## Mn2As (space group P4/nmm), -1.2% uniaxial strain along [110]
LDA results
density of states within about 0.2 eV of the Fermi level: 0.550 states/eV per atom
spin polarisation near the Fermi level: -45.14 %
largest spin moment on one atom: 3.063 μB
lab value: unstrained Mn2As (Cu2Sb (C38) type, P4/nmm): ordered moment = 3.5 μB (for Mn, 298 K, B site, neutron diffraction)

## B2 TaRu (space group Pm-3m)
PBEsol results
density of states within about 0.2 eV of the Fermi level: 1.484 states/eV per atom

## SrZn<sub>2</sub>Sb<sub>2</sub> (space group P-3m1)
r2SCAN results
density of states within about 0.2 eV of the Fermi level: 0.016 states/eV per atom

## CrPtS<sub>4</sub> (space group P2/m), +3% biaxial strain in the (100) plane
LDA results
density of states within about 0.2 eV of the Fermi level: 0.455 states/eV per atom
spin polarisation near the Fermi level: 41.32 %
largest spin moment on one atom: 2.561 μB

## Ba2RuTaO6 (space group Fm-3m)
PBEsol results
density of states within about 0.2 eV of the Fermi level: 0.352 states/eV per atom
spin polarisation near the Fermi level: -74.47 %
largest spin moment on one atom: 0.733 μB

## PdNi<sub>3</sub>Ge<sub>4</sub> (space group Pm), +2% uniaxial strain along [010]
optB88-vdW results
density of states within about 0.2 eV of the Fermi level: 0.342 states/eV per atom

## NaLaAg<sub>2</sub>Zn<sub>2</sub> (space group Cm), +1.6% uniaxial strain along [010]
PBE results
density of states within about 0.2 eV of the Fermi level: 0.591 states/eV per atom
energy relative to the unstrained cell: 1.154 meV/atom
uniaxial stress, positive in tension: 1.071 GPa

## VAsF (space group P3m1)
PW91 results
density of states within about 0.2 eV of the Fermi level: 0.612 states/eV per atom

## PdPtSe<sub>2</sub> (space group P-3m1)
PBE results
density of states within about 0.2 eV of the Fermi level: 0.506 states/eV per atom
mean Fermi velocity: 4.307 10⁵ m/s

## MnFe2CoB2 (space group Cm), -1.6% biaxial strain in the (001) plane
r2SCAN results
density of states within about 0.2 eV of the Fermi level: 0.544 states/eV per atom
spin polarisation near the Fermi level: -49.67 %
largest spin moment on one atom: 2.792 μB

## trigonal TaHfS2Se2 (space group P3m1)
WC results
density of states within about 0.2 eV of the Fermi level: 0.451 states/eV per atom

## NbTiMoN<sub>3</sub> (space group Amm2)
LDA results
density of states within about 0.2 eV of the Fermi level: 0.132 states/eV per atom

## TaMo<sub>2</sub>S<sub>3</sub>Se<sub>3</sub> (space group P3m1)
LAK results
density of states within about 0.2 eV of the Fermi level: 0.251 states/eV per atom

## ReMoO<sub>6</sub> (space group Pmm2), -1.5% uniaxial strain along [010]
PBE results
density of states within about 0.2 eV of the Fermi level: 0.149 states/eV per atom

## Pt<sub>2</sub>Pd<sub>3</sub>Ge<sub>2</sub>Sn<sub>3</sub> (space group P3m1), at 2 GPa
PBEsol results
density of states within about 0.2 eV of the Fermi level: 0.454 states/eV per atom

## NbMoS2Se2, sheet
PBEsol results
density of states within about 0.2 eV of the Fermi level: 0.680 states/eV per atom